| crystal | space group | case | method | remark | result |
|---|---|---|---|---|---|
| MoVP2I2 | P-6m2 | P = 1 GPa | rev-vdW-DF2 | - | density of states within about 0.2 eV of the Fermi energy 0.924 states/eV per atom; spin polarisation near the Fermi level 53.45 %; largest on-site spin moment 1.456 μB |
| B20 nickel monosilicide | - | ε_[110] = +1.5%, uniaxial | PBE | - | density of states within about 0.2 eV of the Fermi energy 0.343 states/eV per atom; E_strained − E_unstrained 1.244 meV/atom; uniaxial stress σ (positive in tension) 1.978 GPa |
| Fe3Co2Mn | P-3m1 | +0.5% isotropic strain within the (0001) plane | PBEsol | - | density of states within about 0.2 eV of the Fermi energy 0.991 states/eV per atom; spin polarisation near the Fermi level 29.86 %; largest on-site spin moment 2.550 μB; E_strained − E_unstrained 0.687 meV/atom; mean biaxial stress (tension positive) 2.078 GPa |
| PtCu3As2 | P-4m2 | +3% [001]/[110] shear strain | LDA | - | density of states within about 0.2 eV of the Fermi energy 0.379 states/eV per atom; E_strained − E_unstrained 0.459 meV/atom |
| TlAl2CAs | P4mm | +1% isotropic strain within the (001) plane | revTPSS | doubtful | density of states within about 0.2 eV of the Fermi energy 0.068 states/eV per atom |
| TaNbN2 | P-6m2 | same cell size and shape as TaVN2 | PBE | - | density of states within about 0.2 eV of the Fermi energy 0.090 states/eV per atom |
| PbTi2SnS6 | P4/mmm | - | LDA | - | density of states within about 0.2 eV of the Fermi energy 0.321 states/eV per atom |
| AuTe2I | Pmma | -3% biaxial strain in the (010) plane | PBEsol | doubtful | density of states within about 0.2 eV of the Fermi energy 0.131 states/eV per atom |
| WTa3Si2Ge2 | Pm | - | PBEsol | - | density of states within about 0.2 eV of the Fermi energy 0.441 states/eV per atom |
| RuPtNi2Ge4 | Pm | +2.4% biaxial strain in the (001) plane, other dimensions held | PBE | - | density of states within about 0.2 eV of the Fermi energy 0.321 states/eV per atom |
| TaSiGe2 | R3m | - | PBE | - | density of states within about 0.2 eV of the Fermi energy 0.645 states/eV per atom; average Fermi velocity 2.892 10⁵ m/s |
| Cr3Si-type Nb3Pt | - | +3% biaxial strain in (111), no Poisson relaxation | PBE | - | density of states within about 0.2 eV of the Fermi energy 1.305 states/eV per atom |